At the r²SCAN+rVV10 level, a free-standing rhombohedral (R3) HfO2(111) slab with 5 cation layers (indexed on a 5.1 × 5.1 × 5.1 Å cell, 1×2 cell, with 1 × (O²⁻ added on the positive face and O²⁻ taken off on the negative face) per 88 Å² cell, faces named by its polarization as cut) (remark: not checked against measurements; the film left that phase as it relaxed, and what it became depends on the search) shows an average bond distance in metal layer 1 counting from the positively polarised surface of 2.111 Å, an average bond distance in metal layer 2 counting from the positively polarised surface of 2.127 Å, an average bond distance in metal layer 3 counting from the positively polarised surface of 2.124 Å, an average bond distance in metal layer 4 counting from the positively polarised surface of 2.124 Å and an average bond distance in metal layer 5 counting from the positively polarised surface of 2.101 Å.

At the r²SCAN+rVV10 level, a free-standing (101) film of 6 cation layers cut from tetragonal (P42/nmc) ZrO2 (indexed on a 3.6 × 3.6 × 5.2 Å cell, 1×2 cell, bare) (remark: not checked against measurements) shows an avg. bond length (cation layer no. 1 from the surface, top/bottom avg.) of 2.135 Å, an avg. bond length (cation layer no. 2 from the surface, top/bottom avg.) of 2.157 Å and an avg. bond length (cation layer no. 3 from the surface, top/bottom avg.) of 2.158 Å.

According to r²SCAN+rVV10, a free-standing Hf0.5Zr0.5O2 slab (parent phase: tetragonal P42/nmc, orientation: (101), cation layers: 3) (indexed with a = 3.6 Å, b = 3.6 Å, c = 5.2 Å, alternating Hf/Zr layers, no adsorbates) (remark: not checked against measurements; it may have no barrier to the lower form; only metastable) has an average bond length d_avg in cation layer 1 counted from the side where the vacuum level is higher of 2.161 Å, an average bond length d_avg in cation layer 2 counted from the side where the vacuum level is higher of 2.158 Å and an average bond length d_avg in cation layer 3 counted from the side where the vacuum level is higher of 2.160 Å.